Calculated properties

SCAN run on SnSi₅ in I4̄m2 finished: E_form = 0.1 eV/atom
DFT (r2SCAN) run on AgCaTeF in P4/nmm (remark: doubtful: it includes the strain energy of another functional's geometry) finished: E_form = -2.1 eV/atom
DFT-PBEsol run on defect chalcopyrite Al₂HgS₄ finished: E_form = -0.8 eV/atom
DFT-PBEsol run on ordered Sn₀.₅Si₀.₅O₂ in I4₁md finished: E_form = -2.2 eV/atom
DFT (r2SCAN) run on AlCuTi₂ in P3m1 finished: E_form = -0.1 eV/atom
DFT (r2SCAN) run on ordered Ga₀.₅Al₀.₅P in P3m1 finished: E_form = -0.6 eV/atom
DFT (LDA) run on A15 Mo3Al in Pm-3n finished: E_form = -0.3 eV/atom
DFT-PBEsol run on TaHf₂C₂N in P3̄m1 finished: E_form = -1.3 eV/atom
DFT-PBEsol run on SnZnPt₆ in Fm3̄m finished: E_form = -0.4 eV/atom
DFT (r2SCAN) run on wurtzite AlP in P6₃mc finished: E_form = -0.7 eV/atom [observed: AlP (zincblende, F-43m): formation enthalpy -164.4 kJ/mol (298.15 K)]
DFT (r2SCAN) run on Al₂CaGe₂ in P3̄m1 finished: E_form = -0.5 eV/atom
DFT-PBEsol run on NbZr₂CN₂ in P3m1 (remark: doubtful) finished: E_form = -1.5 eV/atom
DFT (r2SCAN) run on NbMoSi in P3m1 finished: E_form = 0.1 eV/atom
optB88-vdW run on Al₄CuRu in I422 finished: E_form = -0.3 eV/atom
PET-OMat-S (machine-learned potential) run on HgCsBr₃ in Pm3̄m finished: E_form = -1.1 eV/atom
DFT-PBE run on ordered Sc₀.₅In₀.₅N in P3m1 finished: E_form = -0.8 eV/atom
DFT-PBEsol run on BPS4 in I-4 finished: E_form = -0.3 eV/atom
PET-OMat-S (machine-learned potential) run on Ti₂CuRh in P4/mmm finished: E_form = -0.4 eV/atom
DFT-PBEsol run on AlIrRhTi in P4mm finished: E_form = -0.9 eV/atom
DFT (LDA) run on Cd₃SrO₄ in Pm3̄m finished: E_form = -1.7 eV/atom
DFT-PBEsol run on AlIn₂As₃ in P3̄m1 finished: E_form = -0.1 eV/atom
DFT-PBEsol run on ZrHfN2 in R-3m finished: E_form = -2.0 eV/atom
PET-OMAD-S (machine-learned potential) run on LaSnPb2 in P4/mmm finished: E_form = -0.4 eV/atom
PET-OMat-S (machine-learned potential) run on Al₂AgTi in I4̄m2 finished: E_form = -0.2 eV/atom